Calculated properties

Ir(111) (clean surface), C atom (bonded to N and 3 C; one of 2 alike) of intact adsorbed W(NtBu)2(NMe2)2, 0.63 nm⁻² coverage | RPBE ΔSCF on r²SCAN+rVV10 geometries (remark: not checked against measurements; a charge-transfer final state, so the main line may lie higher) | core-level C 1s binding-energy shift (relative to C bonded to N and 3 C in gaseous W(NtBu)2(NMe2)2, after adding the adsorbate-free surface's work function) 0.58 eV
bare Ta(110), surface Ta atom (bonded to 10 Ta, and to 2 N of the adsorbate; 0.1 Å below the adsorbate-free surface's top heavy atom; one of 2 alike) beside reacted N2O (split into N2 (on Ta) and O (on Ta)), coverage 0.81 per nm² | r²SCAN+rVV10 (remark: other products may be lower) | shortest Ta–Ta bond length 2.74 Å | Ta-Ta bond length (max) 3.30 Å | shortest Ta(surface)–N(adsorbate) bond length 2.13 Å | longest surface–adsorbate Ta–N bond 2.17 Å
fluorinated w-ZnO(10-10), 11.9 F nm⁻², O atom (bonded to Ru, and to Zn of the surface) of intact adsorbed RuO4, 0.75 nm⁻² coverage | r²SCAN ΔSCF on r²SCAN+rVV10 geometries (remark: its lab check passed, but had no case like this; the surface is metastable, as it has a lower form; less sure, as electrons probably drifted into a level that the hole pulls down) | O 1s core ionization energy (relative to the vacuum level of the surface with no adsorbate, calibrated using one experimental peak) 538.19 eV | O 1s core-level shift with respect to the substrate line 1.02 eV | O 1s XPS shift due to final-state effects, measured from the substrate's own peak -0.75 eV
amorphous oxide of In and Zn in the atomic ratio 1:1, Zn atom (neighbours O at 1.91, 1.94, 2.16 and 2.26 Å; nearest metal Zn at 2.87 Å; 1.75 Å from the defect) at an O vacancy (charge +2; the missing O was bonded to 3 In and 1 Zn; nearest metals Zn at 1.8 Å, In at 2.5 Å, In at 2.7 Å, In at 2.7 Å and Zn at 3.0 Å) | LAK ΔSCF on r²SCAN geometries (remark: not checked against measurements; a learned potential made the glass; includes a lasting rearrangement of the glass; without the cell's charged background, about 0.2 eV higher per unit of positive charge) | core-electron binding energy shift ΔCEBE of Zn 2p from the Zn mean in the defect-free film 1.15 eV
α-quartz SiO2(0001) with 9.7 geminal silanols per nm², after adding 5.6 HF per nm², one impact of a neutral 50 eV Ar atom, incident along the normal, aimed at a point 0.1 Å from the highest Si atom, on a line that passes 0.63 Å from O 3.1 Å above the top and 0.63 Å from H 2.6 Å above the top, slab at 0 K, depths below the host's highest atom, negative above it | r²SCAN molecular dynamics (remark: the total energy wasn't well conserved; one trajectory, not a mean) | kinetic energy of the impinging particle at a simulation time of 0.8 fs 49.99 eV | kinetic energy of the impinging particle at a simulation time of 5 fs 49.82 eV | kinetic energy of the impinging particle at a simulation time of 9.2 fs 48.15 eV | kinetic energy of the impinging particle at a simulation time of 13.5 fs 39.07 eV | kinetic energy of the impinging particle at a simulation time of 16.1 fs 29.45 eV | kinetic energy of the impinging particle at a simulation time of 19.1 fs 21.85 eV
amorphous oxide of In and Ga in the atomic ratio 1:5, O atom (bonded to 1 In and 2 Ga; 3.56 Å from the defect) (the lower in shift of 2 such) at an O vacancy holding one H (charge +1; as H on metal; the missing O was bonded to 3 Ga; nearest metals Ga at 1.8 Å, Ga at 1.9 Å, Ga at 2.2 Å, Ga at 3.6 Å and Ga at 3.8 Å) | r2SCAN (remark: not checked against measurements; a learned potential made the glass; without the cell's charged background, about 0.2 eV higher per unit of positive charge; with the core hole its sign may differ) | O 1s BE shift (initial state only) vs. mean O BE of the defect-free film -0.01 eV | initial-state oxygen 1s core-electron binding energy minus that of the same atom without the defect 0.04 eV
F⁻-assisted Ge–Si bond oxidation by H2O2 in water for the GeH(OH)2-SiH3 cluster model of SiGe, stepwise oxidation mechanism, with 3 additional explicit waters, etchant as a preformed complex at 1 M | ωB97M-V/C-PCM//B3LYP-D4 (remark: this method missed its lab check) | reactant-complex free energy at 25 °C, referenced to the free reactants 9.4 kJ/mol | G_rel of the 1st TS (forming Si–F bond, 25 °C, zero at separated reactants) 57.0 kJ/mol | IM1 Gibbs energy minus the sum of the isolated reactant Gibbs energies (bond unbroken, T = 25 °C) -1.8 kJ/mol | ΔG(separated reactants → intermediate 2) at 25 °C (bond cleavage with no replacement) 7.0 kJ/mol | G(Int3) − G(separated reactants), bond broken, nothing in its place, 25 °C -18.0 kJ/mol | Gibbs energy of the fourth intermediate relative to the separated reactants (with the bond broken and nothing in its place, 25 °C) 17.6 kJ/mol
Si in Fd-3m, cubic, iridium on the silicon site at the undissociated 60° dislocation, Burgers vector 1/2⟨110⟩, line along ⟨110⟩, glide plane (111), core structure: glide set, with a 5/7 ring and its core atoms paired along the line, one defect per 15.4 Å of line | HSE06 on r²SCAN geometries (remark: not checked against measurements) | stable q (core site, E_F − E_V = E_g/2) -1 e | lowest-formation-energy charge state in the bulk crystal, E_F at midgap 1 e | (0/-1) transition level above the bulk valence band maximum for the defect at the dislocation core 0.45 eV | +1/0 charge-state transition energy in the bulk crystal, away from the dislocation, referenced to the bulk valence band edge 0.61 eV | 0/-1 charge-state transition energy in the bulk crystal, away from the dislocation, referenced to the bulk valence band edge 0.93 eV
non-crystalline La2Si2O7, one Ar atom | transition-state theory on r²SCAN+rVV10 (remark: not checked against measurements; a learned potential made the glass; uncertain by an order of magnitude or more; a real film may be far more permeable; in some cells one of the path's saddles is unconfirmed, so the barrier may be too low, or what the saddle joins is unconfirmed, or the top is approximate, as no saddle converged) | dilute-gas permeability at 25 °C (log10 of the value in mol/(m s Pa), median of 5 cells) -60.7 | dilute-gas permeability at 200 °C (log10 of the value in mol/(m s Pa), median of 5 cells) -43.5 | dilute-gas permeability at 400 °C (log10 of the value in mol/(m s Pa), median of 5 cells) -34.8 | dilute-gas permeability at 900 °C (log10 of the value in mol/(m s Pa), median of 5 cells) -25.9
Ag(100) surface carrying 9.0 adsorbed fluorine atoms per nm², with no termination before adsorption, 1.33 nm² supercell | r²SCAN+rVV10 (remark: this method missed its lab check on level shifts) | vacuum level relative to the Fermi level 6.97 eV | modification-induced work function change, ΔΦ 2.69 eV
substrate-free Hf0.5Zr0.5O2 film 8 cation layers thick, cut parallel to the (201) plane of the antipolar Pbca crystal, 6 H2O adsorbed on each side of the slab per 75 Å² cell, Hf and Zr on alternating planes, indexed to a 10.0 × 5.2 × 5.1 Å bulk cell | one-shot HSE06 on r²SCAN+rVV10 orbitals and geometries (remark: not checked against measurements; some molecules are loosely bound and turn easily; sensitive to the arrangement of H; the k-mesh can miss a band edge) | electron affinity from the bulk band edge for the surface with the higher vacuum level 2.05 eV | E_ea relative to the bulk conduction-band edge (face with the lower vacuum energy) 1.82 eV
scission of surface-bound COOH into surface-bound CO and OH on the Al/Ru termination of RuAl(110) | RPBE//rev-vdW-DF2 (remark: the saddle is mainly another motion than the bond's breaking) | barrier height from the adsorbed reactant to the transition state 0.51 eV
NTa in P-6m2, hexagonal, Y substituting for Ta | PBEsol on r²SCAN geometries (remark: not checked against measurements) | dissolution energy of Y with elemental bulk Y and Ta as reference states 1.55 eV
cubic BN, defect pair of C substituting for B and a H interstitial, charge 0, C3v symmetry, local vibrational mode: the highest of 2, mainly a stretch of C-H | r2SCAN | fractional contribution of the defect's hydrogen atom to the kinetic energy of the mode 0.94 | fractional contribution of the defect's carbon atom to the kinetic energy of the mode 0.05 | angle of the mode eigenvector to a ⟨111⟩ axis at the defect's hydrogen atom 1 °
GaInO4Zn in P2/m, monoclinic, vacancy on the O sublattice, Ga and Zn ordered in rows, charge +1, spin 1/2, on the O site with 3 In and 1 Zn at a mean 2.12 Å, about Cs symmetry, nucleus: O with 2 Ga at 1.90 Å and 1 Zn at 1.94 Å, 3.21 Å from the atom with the most spin | HSE06 (remark: this charge is never the stable one) | ¹⁷O isotropic hyperfine coupling constant -24.7 MHz | anisotropic ¹⁷O hyperfine coupling constant b (A∥ = a + 2b) -3.16 MHz | nuclear quadrupole coupling constant of ¹⁷O 5.60 MHz | asymmetry parameter of the electric-field-gradient (EFG) tensor 0.17 | Voronoi spin population of the atom 0.025 electrons | s-orbital spin population in the atom's PAW sphere 0.003 electrons
amorphous oxide of Ga and Zn in the atomic ratio 1:1, O atom (neighbours Ga at 1.85 Å (which has 4 O), Ga at 1.91 Å (4 O), Zn at 2.11 Å (4 O); 1.55 Å from the defect) at an O vacancy (charge +2; the missing O was bonded to 2 Ga and 2 Zn; nearest metals Ga at 1.8 Å, Ga at 2.0 Å, Zn at 2.1 Å, Zn at 2.6 Å and Zn at 3.4 Å) | HSE06 ΔSCF on r²SCAN geometries (remark: not checked against measurements; a learned potential made the glass; without the cell's charged background, about 0.2 eV higher per unit of positive charge) | core-electron binding energy shift ΔCEBE of O 1s from the O mean in the defect-free film 0.60 eV
N on O's site near the interface of amorphous HfO2 on amorphous In3GaZn2O8, 0.5 Å into the amorphous HfO2 from interface 1, at a site bonded to 2 Hf + 1 In + 1 Zn | HSE06 (remark: one site in one model; includes a wider rearrangement of the stack; not converged with the cell's size; this method missed its lab check) | Fermi level above the amorphous In3GaZn2O8 VBM at which charge states +5 and +4 have equal formation energy 1.14 eV | thermodynamic transition level (+5/+4), energy below the conduction band minimum of amorphous In3GaZn2O8 1.12 eV | Fermi level above the amorphous HfO2 VBM at which charge states +5 and +4 have equal formation energy 1.56 eV | thermodynamic transition level (+5/+4), energy below the conduction band minimum of amorphous HfO2 3.99 eV | Fermi level above the amorphous In3GaZn2O8 VBM at which charge states +4 and -1 have equal formation energy 1.40 eV | thermodynamic transition level (+4/-1), energy below the conduction band minimum of amorphous In3GaZn2O8 0.87 eV
the aqueous equilibrium [La(H2O)9]³⁺ + C2H4O7P2⁴⁻ ⇌ [La(C2H4O7P2)(H2O)5]⁻ + 4 H2O, ligand, in any protonation state: 1-hydroxyethane-1,1-diphosphonate | r²SCAN-D4/SMD//B3LYP-D4 with 12 explicit outer waters (remark: the same calculation in ωB97M-V/SMD missed its lab check; the method's mean absolute error on like measurements is 2.9 log units) | log10 K_assoc at T = 25 °C 16.3
amorphous 1:4:1 indium-gallium-zinc oxide, In atom (bonded to 5 O; 3.37 Å from the defect) at interstitial H (charge -1; as H on metal; nearest metals Ga at 1.6 Å, Zn at 2.7 Å, Ga at 3.1 Å, Ga at 3.2 Å and Zn at 3.3 Å) | r2SCAN (remark: such values missed their lab check, which had only other elements; a learned potential made the glass; usually not the lowest form at this charge) | ¹¹⁵In C_Q 235 MHz | EFG tensor asymmetry 0.73
a-Ta2O5 with OH coverage of 4.7 nm⁻², C atom (in C4H12HfN2; bonded to 3 H and N; one of 4 alike) of the adsorbed product of the step O-H* + O-Hf(NMe2)3* → (O)2Hf(NMe2)2* + HNMe2 (earlier: Hf(NMe2)4 binds at O-H and loses NMe2 as HNMe2), 0.79 nm⁻² coverage | r²SCAN ΔSCF on r²SCAN+rVV10 geometries (remark: its lab check passed, but had no case like this; one small patch, and a learned potential made the glass; the surface is metastable, as it has a lower form; the product may have lower forms) | C 1s core ionization energy (relative to the vacuum level of the surface with no adsorbate, calibrated using one experimental peak) 290.53 eV
gaseous Zr(OMe)4(SMe2), name: (dimethyl sulfide)tetramethoxozirconium | B2GP-PLYP-D3(BJ)//ωB97X-D3(BJ) (remark: not checked against measurements) | IE_v 8.81 eV | adiabatic ionization energy 7.82 eV
MgO in Fm-3m, recoiling Mg atom, bonded to 6 O, 184-atom cell at 0 K, kicked along [-1 -0.88 -0.23], 42° from pointing at a bonded neighbour, on a line that passes 0.6 Å from the Mg atom 2.9 Å ahead, one trajectory after a recoil of 74 eV | PBEsol on r²SCAN geometries (remark: not checked against measurements) | maximum potential energy along the trajectory relative to the perfect crystal 45.16 eV
gas-phase dissociative ionization e⁻ + ZrCp(NMe2)3 → ZrCp(NMe2)2 + NMe2⁺ (rearranged) + 2 e⁻ | PBE0-D3(BJ)//ωB97X-D3(BJ) (remark: not checked against measurements) | 0 K thermochemical limit for the reaction 9.30 eV
gaseous Cr(acac)3, name: tris(acetylacetonato)chromium | binary-encounter-Bethe (BEB) theory on G0W0 levels//ωB97X-D3(BJ) (remark: not checked against measurements) | total electron-impact ionization cross section Q_ion(10 eV) 0.966 Å² | total electron-impact ionization cross section Q_ion(12 eV) 2.87 Å² | total electron-impact ionization cross section Q_ion(15 eV) 7.41 Å² | total electron-impact ionization cross section Q_ion(20 eV) 18.4 Å² | total electron-impact ionization cross section Q_ion(30 eV) 34.8 Å² | total electron-impact ionization cross section Q_ion(50 eV) 49.0 Å²